{"compound": "rock-salt RbCl", "space_group": "Fm-3m", "measured": "band gap = 8.2 eV (rocksalt, 80 K, direct, Γ15(3/2)-Γ1 interband threshold, optical absorption)", "method": "GGA-PBEsol", "computed direct band gap [eV]": 4.699}
{"compound": "H2LiNa", "space_group": "#123", "method": "r2SCAN meta-GGA", "computed direct band gap [eV]": 4.591}
{"compound": "AgCNO", "space_group": "#160", "method": "GW (G0W0@PBEsol)", "computed direct band gap [eV]": 3.501}
{"compound": "Pb3SnTe4", "space_group": "P4/mmm", "method": "PBE0", "computed direct band gap [eV]": 1.286}